DFT results

- Pca2_1 HfO2 (011) slab in vacuum (8 cation layers), polar axis along c, under +1.5% biaxial strain, clean surfaces: r2SCAN+rVV10 (remark: not checked against measurements; it may have no barrier to the lower form; only metastable) effective coordination number in cation layer 7 (counted from the polarization's positive face) 5.9, effective coordination number in cation layer 8 (counted from the polarization's positive face) 5.2
- Pca2_1 ZrO2 (011) slab in vacuum (8 cation layers), polar axis along c, 3 O replaced by NH on each surface per 38 Å² cell: r2SCAN+rVV10 (remark: not checked against measurements; it may have no barrier to the lower form; only metastable) effective coordination number in cation layer 7 (counted from the polarization's positive face) 6.3, effective coordination number in cation layer 8 (counted from the polarization's positive face) 5.4
- free-standing wz-AlN(0001) (bulk space group P6_3mc, thickness of 10 cation layers), 2×2 slab, positive and negative faces covered with OH⁻ and H⁺, respectively, at 3 per 33 Å² each: r2SCAN+rVV10 (remark: not checked against measurements) effective coordination number in cation layer 7 (counted from the polarization's positive face) 4.0, effective coordination number in cation layer 8 (counted from the polarization's positive face) 4.0, effective coordination number in cation layer 9 (counted from the polarization's positive face) 4.0, effective coordination number in cation layer 10 (counted from the polarization's positive face) 3.9
- Pca2_1 Hf0.5Zr0.5O2 (011) slab in vacuum (8 cation layers), P ∥ c, alternating Hf/Zr planes, 1×2 cell, 1 OH⁻ (+ face) and 1 H⁺ (− face) adsorbed per 75 Å²: r2SCAN+rVV10 (remark: not checked against measurements) effective coordination number in cation layer 7 (counted from the polarization's positive face) 6.1, effective coordination number in cation layer 8 (counted from the polarization's positive face) 5.2
- free-standing wz-ZnO(0001) (bulk space group P6_3mc, thickness of 7 cation layers), nothing adsorbed on either face: r2SCAN+rVV10 (remark: not checked against measurements) effective coordination number in cation layer 7 (counted from the polarization's positive face) 3.7